DFT results

* β-gallium(III) selenide, neutral selenium vacancy (V_Se): DFT (r2SCAN) change in total cell magnetization due to one vacancy 0.00 Bohr magnetons
* orthorhombic Y₂CaS₄ (space group Pnma, No. 62): a fit to the RPA's screening (on r2SCAN's bands) reciprocal screening length 1.27 Å⁻¹
* orthorhombic NdK₂Br₅ (space group Pnma, No. 62): r2SCAN+rVV10 incompressibility 21 GPa
* monoclinic Zr₅N₆ (space group C2/m, No. 12): DFT (LDA) mass per unit volume 6.59 g/cc, energy above the convex hull of competing phases 23 meV atom⁻¹, DOS at the Fermi level 0.24 per eV per atom
* alpha-tantalum hemicarbide: DFT (PBEsol) net magnetization 0.0 μB per atom
* monoclinic As₂Se₂S (space group C2/m, No. 12), interstitial nickel atom (Niᵢ): the study of a defect (r2SCAN+rVV10, against HSE06's band edges) defect formation enthalpy at mid-gap EF under the growth conditions most favourable to the defect 1.28 eV, formation energy of the interstitial with the Fermi level at midgap, referenced to the pure element 0.39 eV
* tetragonal CoUAs₂ (space group P4/nmm, No. 129): DFT (r2SCAN) formation energy per atom -0.7 eV/atom
* Cu4In3AlSe8 (space group P1): a search for surface states (r2SCAN) (remark: may differ on a face or cut of like energy) calculated surface Eg with a semi-local functional 0.32 eV
* orthorhombic CuY₂Ge (space group Amm2, No. 38): r2SCAN+rVV10 V/N 22 Å³ per atom
* monoclinic IrMn₃Sc₂ (space group C2/m, No. 12): DFT (r2SCAN) modulus of rigidity (G) 67 GPa, E-modulus 165 GPa
* hexagonal CrScC₂ (space group P6₃/mmc, No. 194): DFT (r2SCAN) incompressibility 190 GPa
* tetragonal AlCuGeSe₄ (space group I4̄, No. 82): DFT (r2SCAN) formation energy per atom -0.6 eV/atom
* monoclinic MoTaCa₂O₆(001) surface (space group P2₁/c, No. 14): r2SCAN+U surface energy γ 1.4 J m-2
* tetragonal Sn₄CoFe (space group I422, No. 97): DFT (r2SCAN) formation energy per atom 0.1 eV/atom
* SnPOF7 (space group Pbca), (001) surface: r2SCAN+rVV10 ionization potential 9.5 eV
* cubic Cr₄AlCuS₈ (space group F4̄3m, No. 216): DFT (r2SCAN) formation energy per atom -1.1 eV/atom
* LaNi4Pt (space group F-43m), (110) surface: DFT (r2SCAN) r²SCAN adsorption energy E_ads of molecularly adsorbed H₂O -0.80 eV
* tetragonal Ni₂CsSe₂ (space group I4/mmm, No. 139): r2SCAN+rVV10 mass per unit volume 6.13 g/cc, cohesive energy 3.85 eV/atom, DOS at the Fermi level 0.671 per eV per atom
* CaSiO3 (space group C2/c), (110) surface: DFT (r2SCAN) surface energy γ 0.8 J m-2
* trigonal Cu₁₂NbO₁₆P₃ (space group P3m1, No. 156): r2SCANh calculated band gap 1.2 eV
* ε-titanium monoxide: r2SCAN+rVV10 modulus of rigidity (G) 148 GPa, E-modulus 368 GPa
* antiperovskite BiCa₃N (space group Pm3̄m, No. 221), neutral nitrogen vacancy (V_N), N-rich: DFT (r2SCAN) ΔEf 3.2 eV
* tetragonal Sn₂Ti₃ (space group P4/mbm, No. 127), ISPIN = 1: DFT (r2SCAN) formation energy per atom -0.3 eV/atom
* orthorhombic Ga₂Sc₅Sb₂ (space group Cmce, No. 64): DFT (r2SCAN) modulus of rigidity (G) 43 GPa, E-modulus 110 GPa